With r²SCAN, we obtain for LaNiNb2N4 [Cmcm] a resistivity times mean free path along worst axis of 432 ×10⁻¹⁶ Ω m².